Simulation summary

## yttrium bismuth magnesium oxide (YBiMg2O6) in R3, hole transport
HSE06 + SOC results
remark: The holes are so heavy that they may hop rather than move in bands, which the calculation assumes
Seebeck coefficient at 600 K and a carrier concentration of 1e+18 cm⁻³: 901 μV/K
Seebeck coefficient at 600 K and a carrier concentration of 1e+19 cm⁻³: 702 μV/K
Seebeck coefficient at 600 K and a carrier concentration of 1e+20 cm⁻³: 504 μV/K
Seebeck coefficient at 600 K and a carrier concentration of 1e+21 cm⁻³: 306 μV/K

## Ca3CoFeO6 in R-3c
r2SCAN+U results
atomic volume: 11.2 Å^3/atom